Calculated properties

crystal & symmetry & case & functional & remark & result \\
\hline
single carbon atom on the (110) face of aluminum & - & - & r2SCAN+rVV10 & not checked against measurements & adsorption energy from the free atom (negative if bound) -6.718 eV \\
(V_O + H) near the interface of amorphous SiO$_{2}$ with overlying monoclinic HfO$_{2}$(001) & - & d = 5.9 Å from interface 1 into m-HfO$_{2}$ & r2SCAN meta-GGA & one site in one model; a metastable level in HSE06; the same calculation in HSE06 missed its lab check & transition level above valence band of monoclinic HfO2 (+1/0) 4.41 eV \\
cubic Ir & Fm$\bar{3}$m, cubic & randomly placed Mg atoms on Ir sites, 2.9 defects per 100 lattice sites & DFT (PBEsol) & - & density 22.0 g/cm³; volume change from the perfect crystal with as many sites (uncertain by 0.5 points or more) 0.1 % \\
Al_Zn-doped MgZnO$_{2}$ (Pmc21) at 12.5% site fraction, 2.6×10²¹ Al/cm³ & - & ordered alloy, neutral dopants in a periodic supercell, undoped r2SCAN lattice parameters, without SOC & HSE06 on r2SCAN geometries & this method missed its lab check & rise of the absorption edge (undoped host with as many electrons in rigid bands) 1.617 eV; optical effective mass (undoped host with as many electrons in rigid bands) 0.575 m_e; unscreened plasma energy (undoped host with as many electrons in rigid bands) 2.52 eV \\
a-In–Ga–Zn–O with cation ratio In:Ga:Zn = 1:4:1 & - & Ga atom (bonded to 5 O; 3.80 Å from the defect) at an O vacancy (charge 0; the missing O was bonded to 1 In and 3 Ga; nearest metals Ga at 1.5 Å, Ga at 2.0 Å, Ga at 2.4 Å, In at 2.5 Å and Ga at 3.2 Å) & r2SCAN meta-GGA & such values missed their lab check; a learned potential made the glass & quadrupole coupling C_Q of ⁷¹Ga 28.4 MHz; field-gradient asymmetry η 0.26 \\
δ-ZnCl2(100) & - & reaction Zn* + 2 Cl* + 2 H2O(g) → Zn vacancy + Zn(OH)2(g) + 2 HCl(g) at a top Zn atom (originally bonded to 4 Cl), 1.82 nm² cell & HSE06-D3(BJ)//r2SCAN+rVV10 & r2SCAN+rVV10 missed its lab check on which materials etch & overall reaction energy per atom removed 4.68 eV \\
Si(110) surface with each topmost Si atom bonded to one H atom & - & etch step (*Si)(*SiH)2Si(NH2) + HF(g) → (*Si)(*SiH)SiF(NH2) + *SiH2 (HF breaking the Si-Si chain bond), lateral cell size: 1.25 nm² & transition-state theory on rev-vdW-DF2//r2SCAN+rVV10 & r2SCAN+rVV10 missed its lab check on barriers & log10 of the rate of crossing the barrier in s⁻¹ (from the gas at 1 Torr, per free site, 25 °C) -20.3; log10 of the rate of crossing the barrier in s⁻¹ (from the gas at 1 Torr, per free site, 250 °C) -10.6; log10 of the rate of crossing the barrier in s⁻¹ (from the gas at 1 Torr, per free site, 600 °C) -5.3; log10 of the rate constant of crossing the barrier in s⁻¹ (from the adsorbed state, 25 °C) -18.1; log10 of the rate constant of crossing the barrier in s⁻¹ (from the adsorbed state, 250 °C) -5.1; log10 of the rate constant of crossing the barrier in s⁻¹ (from the adsorbed state, 600 °C) 1.9 \\
Co/Si-terminated CoSi$_{2}$(110) with adsorbed CHNC & - & - & optB88-vdW//rev-vdW-DF2 & the same calculation in rev-vdW-DF2 missed its lab check & formation energy (against CH4(g), NH3(g) and H2(g)) 3.56 eV \\